DFT results

Formula  System  Theory  Mean Bader charge of Ca [e]  Mean Bader charge of Hf [e]  Mean Bader charge of Zr [e]  Mean Bader charge of O [e]
Hf0.75Zr0.25O2:Ca (6.25 cat%) in the monoclinic P21/c phase with compensating V_O on 3.12% of sites  cell and ions relaxed to zero stress, single Hf23Zr7Ca2O62 SQS cell  r2SCAN+rVV10  1.58  2.72  2.67  -1.36